When an adlayer of Cp on Si-terminated tetragonal MoSi2(112) (1.65 nm² cell) is calculated with r2SCAN+rVV10//rev-vdW-DF2 (remark: not checked against measurements; the surface itself rearranges), the ΔEf per adsorbate at 5.4 nm^-2 vs. CH4(g) and H2(g), mean is 6.52 eV. We ran rev-vdW-DF2 on an adlayer of atomic C on Mo(111) (1.2 nm² cell) (remark: lies above a mixture of thinner and denser layers in rev-vdW-DF2) and found that its ΔEf per adsorbate at 3.3 nm^-2 vs. CH4(g) and H2(g), mean is 1.13 eV.